First-principles data

CoSi₃P₃ in P2₁, No. 4, (001) surface, terminated by Si over SiP, from the bulk band edges
functional: HSE06
electron affinity (EA): 3.6 eV

Bi₂TiO₅ in Pnma, No. 62, (100) surface, terminated by O over O and Bi
functional: r2SCAN
depth of empty surface states below the conduction band minimum: 0.35 eV
direction-averaged surface stress (tensile positive): 0.0 N/m

tetragonal zircon BiVO₄ in I4₁/amd, No. 141, Sn_{Bi} center, in the growth environment that most promotes this defect
functional: r²SCAN with HSE06 band edges
energy of defect formation with the Fermi level at the gap centre: 1.14 eV

beta-Si3N4 in P63/m, B on Si's site next to Si on N's site
functional: HSE06
remark: B_Si–Si_N can rearrange into a lower defect
transition level ε(+/2+) measured from the VBM: 1.52 eV
transition level ε(+/2+) measured down from the CBM: 4.26 eV

AlGeO₃ in P3̄1m, No. 162, V_{Al} center, in the growth environment that most promotes this defect
functional: r²SCAN with HSE06 band edges
energy of defect formation with the Fermi level at the gap centre: 6.52 eV

Ba₃SiI₂ in Fddd, No. 70, (010) surface, terminated by Ba over BaSiI₂
functional: r²SCAN+rVV10
outward shift δz of outer Ba atoms with respect to mid-slab: -0.22 angstrom

Zn₂V₂O₇ in P1̄, No. 2, (001) surface, terminated by 2 O over Zn, from the bulk band edges
functional: HSE06
E_vac − E_VBM: 8.3 eV

VFe₄AlSi₂ in R3̄m, No. 166, (0001) surface, terminated by Al over Fe, from the bulk band edges
functional: HSE06
E_vac − E_VBM: 4.7 eV